DFT results

Task: estimate the r²SCAN result for Cs2Cu5NiSe6 [P-4m2] (wavelength: 555, thickness: 200).
Answer: absolute reflectance anisotropy between polarizations at 555 nm 0 points